Calculated properties

When a free-standing 0.58 nm diameter [110] nanowire of Nb3Al (Pm-3n) (11 atoms per repeat, as Al3Nb8, 300 K, current along the wire) is calculated with RPBE on rescaled r2SCAN geometries (remark: not checked against measurements; partly reconstructed from the ideal cut; functionals differ widely on its moments; very sensitive to the Fermi level), the ballistic conductance is 0.808 G₀, the G_ballistic/A is 0.234 ×10¹⁵ S/m², the ballistic conductance per unit area relative to bulk is 0.237, the electrical conductivity normalized to the bulk value for the same constant relaxation time is 0.126 and the percentage of ballistic conductance carried by majority-spin electrons is 61 %. When the W-Mg pair (W_Hf–Mg_Hf) in monoclinic hafnium(IV) oxide (charge -1, spin 1/2, about C1 symmetry, nucleus: Mg with 7 O at 2.04 to 2.46 Å, part of the defect, 3.19 Å from the atom with the most spin) is calculated with DD-PBE0 on HSE06 geometries, the e²qQ/h for ²⁵Mg is 5.63 MHz and the atomic spin population (Voronoi partitioning) is 0.002 electrons. When the Si-Cu pair (Si_As–Cu_Ga) in gallium monoarsenide (ground-state configuration in each charge state) is calculated with DFT (r2SCAN), the relaxation volume for q = -1, EF at the VBM is -7.6 Å3, the relaxation volume at charge -1, Fermi level at the bottom of the conduction band is -25.3 Å3, the gradient of formation energy against tensile biaxial strain, (001) plane, charge -1, p-type limit (EF at VBM) is 39 meV/%, the rate of change of the formation energy with uniaxial-stress tensile strain along [110], q = -1, Fermi energy at the valence band edge, lowest value over orientations is -25 meV/% and the formation energy change per unit tensile strain under [110] uniaxial stress, highest value over orientations, q = -1, EF at the valence band maximum is 64 meV/%. When Al on Ge's site next to N on Ge's site in diamond-cubic Ge (Fd-3m) (at the measured lattice, charge -1, spin 1/2, about Cs symmetry, nucleus: Al with 1 N at 1.90 Å and 3 Ge at 2.49 to 2.54 Å, part of the defect, 3.61 Å from the atom with the most spin) is calculated with hybrid DFT (HSE06) (remark: this charge is never the stable one), the e²qQ/h of ²⁷Al is -6.38 MHz, the nuclear quadrupole coupling asymmetry η is 0.41, the atomic spin population (Voronoi partitioning) is 0.009 electrons and the site-projected net spin of s character (PAW sphere) is -0.001 electrons. We ran r2SCAN+rVV10 on a parallel-plate capacitor of wurtzite-type Al₀.₆₇Sc₀.₃₃N(0001) with both Pt(111) plates grounded (8 cation planes thick, ordered alloy with zigzag chains of the rarer cation, fcc Pt strained to fit the film, abrupt single-domain model, with Ga in place of all the outermost cations at its top interface, polarized away from the top interface, at the interface that the polarization points toward) (remark: not checked against measurements) and found that its density of atomic contacts across the interface between film-side Al and electrode-side Pt is 7.2 per nm², its shortest distance from a film aluminum atom to an electrode platinum atom is 2.52 Å, its average Al(film)–Pt(electrode) contact distance is 2.53 Å, its density of atomic contacts across the interface between film-side Sc and electrode-side Pt is 14.5 per nm², its shortest distance from a film scandium atom to an electrode platinum atom is 2.71 Å and its average Sc(film)–Pt(electrode) contact distance is 3.12 Å. We ran DFT (r2SCAN) on an O atom (bonded to 2 Ga and 1 Zn; 3.20 Å from the defect) at an O vacancy (charge 0; the missing O was bonded to 1 Ga and 3 Zn; nearest metals Zn at 1.6 Å, Zn at 1.6 Å, Zn at 1.9 Å, Ga at 2.2 Å and Ga at 3.2 Å) in amorphous gallium-zinc oxide (1:1 Ga:Zn) (remark: not checked against measurements; a learned potential made the glass; with the core hole its sign may differ) and found that its initial-state O 1s binding energy relative to the average for oxygen in the defect-free film is 0.23 eV and its initial-state O 1s core-level shift (CLS) from the same atom's binding energy in the pristine structure is 0.04 eV. When the vacancy-N pair (V_O–N_O) in corundum (aluminum(III) oxide) (charge +3, C2 symmetry, local vibrational mode: the only one) is calculated with DFT (r2SCAN), the fraction of the mode's kinetic energy localized on the defect's N atom is 0.80, the kinetic energy distribution (KED) fraction for the more strongly contributing of 2 Al atoms located 1.80 Å from the defect N is 0.09, the fractional contribution to the mode's kinetic energy from the smaller contributor of 2 aluminum atoms 1.80 Å from the defect's nitrogen is 0.09 and the polar angle θ of the displacement relative to c (defect N) is 1 °. We ran a mean-field microkinetic model on r2SCAN+rVV10//rev-vdW-DF2 (worse than guessing on published processes) on ZrSi₂ thermal ALD on ZrSi₂(021), Si-terminated (axes c < a < b), ZrCl₄ dose followed by SiH₂Cl₂ dose (doses: 10 Pa for 2 s then 100 Pa for 10 s, with 5 s purges) (remark: this model missed its lab check; some by-products' volatility is assumed; saturation is unsure, as dense layers rebuild the surface; no growth of ZrSi2, with solid ZrCl3 favoured; that may be false, as this functional puts deposition too far uphill) and found that its net Si gain per ALD cycle at a substrate temperature of 100 °C is 0.00 atoms/nm², its net Zr gain per ALD cycle at a substrate temperature of 100 °C is 0.00 atoms/nm², its net Si gain per ALD cycle at a substrate temperature of 200 °C is 0.00 atoms/nm² and its net Zr gain per ALD cycle at a substrate temperature of 200 °C is 0.00 atoms/nm². When the reaction vtms* → Si(CH3)2(CHCH2)* + CH3* on Al/Cu-terminated θ-CuAl2(101) (vtms: vinyltrimethylsilane, SiC5H12) is calculated with rev-vdW-DF2, the Si-C bond length in the transition state (breaking bond) is 2.48 Å, the magnitude of the imaginary frequency at the transition state in the rigid-slab approximation is 243 1/cm, the net Bader charge on the adsorbate in the activated complex is -1.12 e and the E_ZPE(TS) − E_ZPE(IS) is -0.05 eV. When an O atom (bonded to 2 In and 2 Zn; 3.43 Å from the defect) at an O vacancy holding two H (charge 0; as two H on metals; the missing O was bonded to 2 In and 1 Zn; nearest metals Zn at 1.8 Å, In at 1.9 Å, In at 2.4 Å, In at 3.1 Å and Zn at 3.6 Å) in amorphous indium-zinc oxide (1:2 In:Zn) is calculated with DFT (r2SCAN) (remark: not checked against measurements; a learned potential made the glass; with the core hole its sign may differ), the initial-state O 1s binding energy relative to the average for oxygen in the defect-free film is 0.49 eV and the initial-state O 1s core-level shift (CLS) from the same atom's binding energy in the pristine structure is 0.40 eV. We ran r2SCAN+rVV10//rev-vdW-DF2 on CHNC_ads → CH_ads + CN_ads on ScSi(010) (Sc/Si-term., c < a < b) (remark: the same calculation in rev-vdW-DF2 missed its lab check) and found that its intrinsic activation energy of the surface step, from the adsorbed reactant is 0.88 eV. When an O atom (in C5HF6O2; bonded to C, and to Sn of the surface; one of 2 alike) of reacted hexafluoroacetylacetone (enol) (split into C5HF6O2 (on Sn) and H (on O)) on SnO₂(110) (rutile, clean surface) (at a coverage of 0.78/nm²) is calculated with PBEsol ΔSCF on r2SCAN+rVV10 geometries (remark: its lab check passed, but had no case like this; other products may be lower), the binding energy Eb of the oxygen 1s level with respect to the vacuum level of the surface without adsorbates (calibrated to one measured line) is 538.06 eV and the O 1s core-level shift with respect to the substrate line is 1.23 eV.